Simulation summary

compound  symmetry  functional  remark  maximum local magnetic moment [μB]  μ<sub>0M</sub> [T]  magnitude of the spin polarization at the Fermi level [%]  E(lowest non-FM order) − E(FM) [meV per magnetic atom]
AcTiO3  I4/mcm  DFT-r2SCAN  the magnetic order is undecided  0.53  0.00  0.00  -3